Computed values

GGA-PBEsol gives the (11-20) surface of Ru6Pt in R-3m (6.7 Å film) a vacuum work function of 4.62 eV.

HSE06 hybrid DFT predicts that a (110) slab of tetragonal FeCo₅Ga₄ intermetallic in P4/mmm (4.0 Å thick film) (remark: doubtful) has a vacuum work function of 4.46 eV.

HISS gives a (100) film of Mg2Ag2In (about 8 Å thick (on the ordered crystal's own axes), with Cu for the outermost Ag) a vacuum work function of 3.78 eV.

r2SCAN meta-GGA predicts that the (100) surface of CaIrB in C2/m (3.5 Å film) has a vacuum work function of 3.88 eV.

r2SCAN+SOC gives the (100) surface of ScZrTiAl in P4/nmm (8.3 Å film) a vacuum work function of 3.52 eV.

DFT-LDA predicts that a (110) slab of cubic YB₆ (yttrium boride) in Pm3̄m (8.6 Å thick film) has a vacuum work function of 5.48 eV. In the lab, YB6 (Pm-3m) shows a work function of 2.22 eV (Richardson work function, thermionic emission).

r2SCAN+D3(BJ)-ATM gives a (101) slab of tetragonal Mg₃Au₂In intermetallic in P4/mmm (12.5 Å thick film) a vacuum work function of 3.94 eV.

HSE06 hybrid DFT gives the (100) surface of Cu2Zn3 in Fdd2 (8.7 Å film) a vacuum work function of 4.54 eV.